DFT results

1. amorphous SiO2 with a surface OH density of 4.1 nm⁻², band of the N-C stretch of CH2 bonded to C and N (mixed with the rock of CH3 bonded to C; C-C stretch of CH3 bonded to C; the lower in wavenumber of 2 such; one mode per cell) at the reacting site before the step (O)2Hf(NEtMe)2* + H2O → (O)2Hf(NEtMe)(OH)* + HNEtMe (earlier: Hf(NEtMe)4 binds at O-H and loses NEtMe as HNEtMe, then the grafted group loses NEtMe as HNEtMe to another O-H), slab model with a cell area of 1.5 nm²: DFT-PBEsol (remark: not checked against measurements; one small patch, and a learned potential made the glass) IR intensity per cell with the field normal to the surface 15 km/mol
2. Ge(100)-(2×1) with the dangling bond of each dimer atom saturated by H, band of the Ge-H stretch of GeH bonded to three Ge (one mode per cell) at the reacting site before the step Ge-H* + Hf(NEtMe)4 → Ge-NEtMe* + HfH(NEtMe)3, slab model with a cell area of 1.3 nm²: DFT-PBEsol (remark: not checked against measurements; rough, from few k-points) absolute IR intensity A per cell (E ∥ surface, both directions summed) 38 km/mol
3. Si(001)(2×1)-Cl, band of the antisymmetric deformation of GeH3 bonded to Ge (2 modes per cell) at the reacting site after the step GeH4(g) + Cl* → GeH3* + HCl(g) (at a surface Ge atom next to Si), slab model with a cell area of 2.4 nm²: rev-vdW-DF2 (remark: not checked against measurements; the product may have lower forms) IR intensity per cell with the field normal to the surface 0.4 km/mol
4. clean amorphous InGaZnO4 surface, band of the Al-O stretch of O bonded to Al and three Zn (mixed with the motion of the slab's own bonds; one mode per cell) at the reacting site before the step AlMe2* → AlMe* + Me* (earlier: AlMe3 monomer dissociates at its bond to Me), slab model with a cell area of 1.2 nm²: r²SCAN+rVV10 (remark: not checked against measurements; one small patch, and a learned potential made the glass) IR intensity per cell with the field normal to the surface 2.1 km/mol
5. pristine W(110), band of the C-C stretch of CH3 bonded to C (mixed with the wag of CH2 bonded to C and Ru; rock of CH2 bonded to C and Ru; the higher in wavenumber of 2 such; one mode per cell) at the reacting site after the step Ru(dmbd)(CO)3 → Ru(dmbd)(CO)2* + CO* (dmbd = 2,3-dimethylbutadiene), slab model with a cell area of 1.1 nm²: r²SCAN+rVV10 (remark: not checked against measurements; the product may have lower forms) IR intensity per cell with the field normal to the surface 0.0 km/mol
6. bare α-Al2O3(0001) slab, band of the umbrella of CH3 bonded to Si (2 modes per cell) at the reacting site after the step SiMe2(NMe2)2 → SiMe2(NMe2)* + NMe2*, slab model with a cell area of 1.4 nm²: DFT-PBEsol (remark: not checked against measurements; other bonds also changed, which the equation doesn't show; the product may have lower forms) IR intensity per cell with the field normal to the surface 26 km/mol
7. β-Si3N4(0001) covered with NH2 (6.0 nm⁻²) and NH (6.0 nm⁻²), band of the symmetric N-H stretch of NH2 bonded to Si (one mode per cell) at the reacting site after the step N-H* + HfCl4 → N-HfCl3* + HCl, slab model with a cell area of 1.5 nm²: rev-vdW-DF2 (remark: not checked against measurements; the product may have lower forms) IR intensity per cell with the field normal to the surface 2.7 km/mol
8. hydroxyl-terminated hexagonal La2O3(0001) with a surface OH density of 10.0 nm⁻², band of the bend of OH bonded to two La (mixed with the bend of OH bonded to three La; the 3rd highest in wavenumber of 3 such; one mode per cell) at the reacting site before the step O-H* + MoO2Cl2 → O-MoO2Cl* + HCl, slab model with a cell area of 1.2 nm²: DFT-PBEsol (remark: not checked against measurements; one of several forms of this termination; rough, from few k-points) absolute IR intensity A per cell (E ∥ surface, both directions summed) 48 km/mol
9. pristine Al(111), band of the symmetric Si-C stretch of CH3 bonded to Si (one mode per cell) at the reacting site before the step SiMe3* → SiMe2* + Me* (earlier: SiMe3(NMe2) dissociates at its bond to NMe2), slab model with a cell area of 1.1 nm²: r²SCAN+rVV10 (remark: not checked against measurements) IR intensity per cell with the field normal to the surface 7.1 km/mol
10. NH2/H-terminated AlN(10-10) (one NH2 on each surface Al, one H on each surface N), band of the less bonded N-H stretch of hydrogen-bonded NH2 bonded to Al (one mode per cell) at the reacting site after the step N-H* + HfCl4 → N-HfCl3* + HCl, slab model with a cell area of 0.9 nm²: HSE06-D3(BJ) (remark: not checked against measurements; this method's intensities are noisy here, and weak ones by twofold or more; the product may have lower forms) IR intensity per cell with the field normal to the surface 0.3 km/mol
11. pristine Rh(111), band of the C-H stretch of CH3 bonded to C (the lower in wavenumber of 2 such; one mode per cell) at the reacting site before the step Et* + H* → C2H6 (earlier: C2H6 dissociates at a bond to H), slab model with a cell area of 1.0 nm²: DFT-PBEsol (remark: not checked against measurements) IR intensity per cell with the field normal to the surface 16 km/mol
12. OH-covered monoclinic HfO2(-111) (2.3 terminal OH nm⁻², 2.3 bridging OH nm⁻²), band of the C-C stretch of CH3 bonded to C (mixed with the rock of CH3 bonded to C; bend of CH bonded to two C and Ru; the lower in wavenumber of 2 such; one mode per cell) at the reacting site after the step O-H* + Ru(EtCp)(dmpd) → O-Ru(EtCp)* + Hdmpd (dmpd = 2,4-dimethylpentadienyl), slab model with a cell area of 1.3 nm²: rev-vdW-DF2 (remark: not checked against measurements; the product may have lower forms) IR intensity per cell with the field normal to the surface 0.0 km/mol
13. bare Ru(0001), band of the bend of CH bonded to two C and Ru (mixed with the C-C stretch of CH bonded to two C and Ru; C-C stretch of CH bonded to two C; the 4th highest in wavenumber of 6 such; 2 modes per cell) at the reacting site before the step C5H5* + H* → CpH (earlier: CpH dissociates at a bond to H), 1.0 nm² cell: rev-vdW-DF2 (remark: not checked against measurements) IR intensity per cell with the field normal to the surface 0.0 km/mol
14. pristine Ir(111), band of the C-H stretch of CH bonded to two C and Ru (the higher in wavenumber of 2 such; 6 modes per cell) at the reacting site after the step Ru(EtCp)2 → C14H17Ru* + H* (Ru(EtCp)2 dissociates at a C-H bond of an ethyl's CH3), slab model with a cell area of 1.0 nm²: DFT-PBEsol (remark: not checked against measurements; the product may have lower forms) IR intensity per cell with the field normal to the surface 4.4 km/mol
15. pristine Mo(110), band of the W-F stretch of F bonded to Mo and W (2 modes per cell) at the reacting site before the step WF5* → WF4* + F* (earlier: WF6 dissociates at its bond to F), slab model with a cell area of 1.1 nm²: DFT-PBEsol (remark: not checked against measurements) IR intensity per cell with the field normal to the surface 3.7 km/mol